Calculated properties

compound; symmetry; theory; screening wavenumber [Å⁻¹]
SrPtH4; P4/mmm, no. 123; a fit to the RPA's screening (on r²SCAN's bands); 1.19
Ag2CdGeTe4; I-42m, no. 121; a fit to the RPA's screening (on r²SCAN's bands); 1.16
chalcopyrite ZnGeSb2; -; a fit to the RPA's screening (on r²SCAN's bands); 1.15
zinc blende GaSb; -; a fit to the RPA's screening (on r²SCAN's bands); 1.15
Ge(SeO3)2; P-3; a fit to the RPA's screening (on r²SCAN's bands); 1.38
LiGe2Br5; C2/m, no. 12; a fit to the RPA's screening (on r²SCAN's bands); 1.15
SrMg2P2; P-3m1, no. 164; a fit to the RPA's screening (on r²SCAN's bands); 1.18
AlF3; Im-3, no. 204; a fit to the RPA's screening (on r²SCAN's bands); 1.49
β-GaAlO3; -; a fit to the RPA's screening (on r²SCAN's bands); 1.47
BaSrSi; Pnma, no. 62; a fit to the RPA's screening (on r²SCAN's bands); 1.12
WMoSe4; P-6m2, no. 187; a fit to the RPA's screening (on r²SCAN's bands); 1.35
SeO2; P63/m, no. 176; a fit to the RPA's screening (on r²SCAN's bands); 1.26
stannite CuZn2GaSe4; I-42m, no. 121; a fit to the RPA's screening (on r²SCAN's bands); 1.22
Be10O7N2; R3m; a fit to the RPA's screening (on r²SCAN's bands); 1.52
NaMgH3; Pnma; a fit to the RPA's screening (on r²SCAN's bands); 1.15
CdZnSi2As4; I-4, no. 82; a fit to the RPA's screening (on r²SCAN's bands); 1.21